Calculated properties

Calculations on CCa₂O₆Si in R32, #155 ((0001) biaxial strain, ε = +2.4%) with SevenNet-l3i5 (machine-learned potential) yield a volume of 13.8 Å³/atom.